## ScAl₃O₆ in R3, #146
HSE03 results
calculated E_g^dir: 6.951 eV

## AlBN₂ in P3m1, #156, (0001) in-plane biaxial strain of +3%
HSE06@PBE results
calculated E_g^dir: 5.561 eV

## Pb₃ZrTi₂O₉ in Cm, #8
r2SCAN meta-GGA results
remark: without LO-TO splitting
highest optical phonon frequency at Γ: 808 cm⁻¹

## Ge₂Si₅ in Cm, #8, at 2 GPa
DFT (PBEsol) results
calculated electronic band gap: 0.41 eV